Simulation summary

Formula  Space group  Method  Remark  Result
Ni3RhSi2  Pmc21  r2SCAN meta-GGA  -  3d orbital population per Ni atom (occupied states) 8.9; occupied Ni 3d band center relative to the Fermi level -2.29 eV; 4d orbital population per Rh atom (occupied states) 8.4; occupied Rh 4d band center relative to the Fermi level -3.25 eV; 3p orbital population per Si atom (occupied states) 3.0; occupied Si 3p band center relative to the Fermi level -4.81 eV
SrPd2Sb2  No. 11  r2SCAN meta-GGA  -  Pd–Sb nearest-neighbor distance 2.65 angstrom; Sr–Pd nearest-neighbor distance 3.38 angstrom
Ba5AsI5  No. 12  r²SCAN+rVV10  -  calculated band gap 0.00 eV
NiTi6N4  No. 63  r2SCAN meta-GGA  -  ε″ (interband, 0.5 eV) 93; ε″ (interband, 0.75 eV) 47; ε″ (interband, 1 eV) 35; ε″ (interband, 1.25 eV) 30; ε″ (interband, 1.5 eV) 26; ε″ (interband, 2 eV) 15
Ca5Sn2As6  No. 55  r²SCAN+rVV10  -  energy separation between the two highest valence bands 0.00 eV
FrMnF4·2H2O  No. 15  r²SCAN+U  -  300 K effective density of valence-band states N_V 3.4e+20 cm^-3; VB1–VB2 splitting in the spin channel of the VBM 0.02 eV; splitting between the highest spin-up and highest spin-down valence states 1.58 eV
RbTl2PaTe4  No. 10  r²SCAN+rVV10  -  Bader volume averaged over Rb sites 27.4 Å³; Bader volume averaged over Tl sites 34.5 Å³; Bader volume averaged over Pa sites 23.1 Å³; Bader volume averaged over Te sites 46.0 Å³
NpMn2Ge2  I4/mmm  r2SCAN meta-GGA  -  modulus of rigidity 61.1 GPa; elastic modulus 147 GPa; Poisson's ratio ν 0.20; crystallographic density D_x 8.85 g cm⁻³; bulk modulus of elasticity 81.5 GPa; universal anisotropic index 0.15
K3Pr2PmO6  No. 12  r2SCAN meta-GGA  4f levels left out  calculated smallest direct band-gap energy E_g,dir 4.13 eV
C18H26N2O20Yb2  No. 2  HSE06 hybrid DFT  -  calculated smallest direct band-gap energy E_g,dir 4.56 eV
Ti2TaGe6  No. 21  r2SCAN meta-GGA  -  ρλ along the worst axis 20.0 ×10⁻¹⁶ Ω m²
GaTa2F11  No. 72  r2SCAN meta-GGA  -  m_e*[010] 2.3 m0; electron m* (∥ a) 3.0 m0
C7H11CuI2N2  No. 12  r²SCAN+rVV10 shifted to the HSE06 gap  -  n_∞ 1.88; electronic dielectric constant 3.54; refractive index at 589 nm 1.94; long-wavelength refractive-index anisotropy 0.195; double refraction for 589 nm light 0.217; energy at which direct absorption first reaches 1 per micrometre 3.26 eV
Ag5AuF6  No. 12  r2SCAN meta-GGA  -  hole eff. mass (5° from [10−1]) 1.4 m0; b-axis hole effective mass 1.5 m0; hole eff. mass (2° from [101]) 5.9 m0
NaSrInBr4  No. 74  r²SCAN+rVV10 shifted to the HSE06 gap  -  real part of the refractive index for E ∥ a at 589 nm 1.93; refractive index along the b axis at 589 nm 1.97; RI at 589 nm (along c) 1.93
C10H16N2S2  C2/c  r²SCAN+rVV10  -  3p orbital population per S atom (occupied states) 4.4; occupied S 3p band centre relative to the VBM -1.27 eV
CsCuC2  P42/mmc  r2SCAN meta-GGA  -  Cu quadrupolar coupling magnitude 99.9 MHz; highest-frequency Cu NQR line 50.0 MHz; V_zz at the C nucleus -5.12 ×10²¹ V/m²; C-site field-gradient asymmetry parameter 0.01
ScZrNS  R3m  r2SCAN meta-GGA  -  ε″ (interband, 3 eV) 5.4; ε″ (interband, 5 eV) 7.6
Sc8Te  No. 139  r2SCAN meta-GGA  -  CIELAB lightness L* 76; CIELAB a* -2; yellowness (b*) 7; CIELAB chroma C* 7
La8Ag2Sn  No. 12  r2SCAN meta-GGA  -  bulk modulus B_0 38 GPa
Mn2TiSnO6  No. 146  r²SCAN+U  -  effective mass of electrons in the (001) plane 1.6 m0; m_e*[001] 1.6 m0
RbZnSbTe3  No. 63  r²SCAN+rVV10  -  ratio of absorption cross-section to particle volume for a small sphere suspended in water at wavelengths of 400 to 700 nm 11 μm²/μm³; ratio of absorption cross-section to particle volume for a small sphere suspended in water at wavelengths of 700 to 1350 nm 2.1 μm²/μm³
ordered Ba1.5Sr3.5In2  No. 12  r2SCAN meta-GGA  -  single-crystal elastic constant C46 1.1 GPa
KLiHg2Cl6  R-3  r²SCAN+rVV10 shifted to the HSE06 gap  -  n_∞ 1.79; electronic dielectric constant 3.20; refractive index at 589 nm 1.83; long-wavelength refractive-index anisotropy 0.048; double refraction for 589 nm light 0.057; V_d 26